bare Cu(111) slab, Cl atom (in ClO2W; bonded to W) of reacted WO2Cl2 (split into ClO2W (on Cu) and Cl (on Cu)), surface concentration Γ = 1.14 nm⁻² | PBEsol ΔSCF on r²SCAN+rVV10 geometries (remark: not checked against measurements; other products may be lower) | Cl 2p3/2 binding energy shift relative to Cl bonded to W in gas-phase WO2Cl2 (work function of the adsorbate-free surface added): -2.97 eV
bare Al(111) slab, Cl atom (bonded to Al of the surface) of the adsorbed product of the step BCl3 → BCl2* + Cl*, surface concentration Γ = 0.91 nm⁻² | PBEsol ΔSCF on r²SCAN+rVV10 geometries (remark: not checked against measurements; the product may have lower forms) | Cl 2p3/2 binding energy shift relative to Cl bonded to B in gas-phase BCl3 (work function of the adsorbate-free surface added): -4.61 eV
α-cristobalite SiO2(101) slab with single (Q3) silanols at a coverage of 4.9 nm⁻², Cl atom (in Cl2Zr; bonded to Zr; one of 2 alike) of the adsorbed product of the step O-H* + O-ZrCl3* → (O)2ZrCl2* + HCl (earlier: ZrCl4 binds at O-H and loses Cl as HCl), surface concentration Γ = 0.61 nm⁻² | PBEsol ΔSCF on r²SCAN+rVV10 geometries (remark: not checked against measurements; the product may have lower forms) | Cl 2p3/2 XPS chemical shift referenced to the Cl atom bonded to Zr in the free ZrCl4 molecule: -1.03 eV
hydroxylated m-HfO2(001) slab with 7.6 bridge-bonded OH per nm² of surface, Cl atom (bonded to Al, and to Hf of the surface) of intact adsorbed AlCl3, surface concentration Γ = 0.95 nm⁻² | HSE06 ΔSCF on r²SCAN+rVV10 geometries (remark: not checked against measurements; at best metastable, as a reacted form is lower) | Cl 2p3/2 XPS chemical shift referenced to the Cl atom bonded to Al in the free AlCl3 molecule: -2.00 eV
cubic (zinc-blende) ZnS(110) with a 1:1 H2S:top-layer Zn ratio, one third of the H2S split to SH + H, Cl atom (in Cl4Hf; bonded to Hf; Cl-Hf 2.34 Å; one of 2 alike) of reacted HfCl4 (turned into Cl4H2HfS (with H2S from the slab, on S and Zn)), surface concentration Γ = 0.82 nm⁻² | PBEsol ΔSCF on r²SCAN+rVV10 geometries (remark: not checked against measurements; the surface is metastable, as it has a lower form; other products may be lower) | Cl 2p3/2 XPS chemical shift referenced to the Cl atom bonded to Hf in the free HfCl4 molecule: -2.54 eV
bare Co(0001) slab, Cl atom (bonded to 3 Co of the surface) of the adsorbed product of the step BCl3 → BCl2* + Cl*, surface concentration Γ = 1.19 nm⁻² | PBEsol ΔSCF on r²SCAN+rVV10 geometries (remark: not checked against measurements; the product may have lower forms) | Cl 2p3/2 binding energy shift relative to Cl bonded to B in gas-phase BCl3 (work function of the adsorbate-free surface added): -2.98 eV
Ir(111), with a quarter layer of O in fcc hollows (2×2), Cl atom (bonded to Si, and to Ir of the surface) of intact adsorbed SiMe2Cl2, coverage 0.98 per nm² | r²SCAN ΔSCF on r²SCAN+rVV10 geometries (remark: not checked against measurements; at best metastable, as a reacted form is lower) | core-level Cl 2p3/2 binding-energy shift (relative to Cl bonded to Si in gaseous SiMe2Cl2, after adding the adsorbate-free surface's work function): -0.82 eV | initial-state part of the Cl 2p3/2 shift (relative to Cl bonded to Si in gaseous SiMe2Cl2, after adding the adsorbate-free surface's work function): 1.74 eV | final-state (screening) part of the Cl 2p3/2 shift (relative to Cl bonded to Si in gaseous SiMe2Cl2, after adding the adsorbate-free surface's work function): -2.56 eV
hydroxylated α-Al2O3(0001) slab carrying 15.3 bridging OH groups per square nanometer of surface, Cl atom (in Cl3HOW; bonded to W; one of 3 alike) of the adsorbed product of the step O-WCl4* + H2O → O-WCl3(OH)* + HCl (earlier: WCl5 binds at O-H and loses Cl as HCl), surface concentration Γ = 0.73 nm⁻² | HSE06 ΔSCF on r²SCAN+rVV10 geometries (remark: not checked against measurements; the product may have lower forms) | Cl 2p3/2 XPS chemical shift referenced to the Cl atom bonded to H in the free HCl molecule: -5.22 eV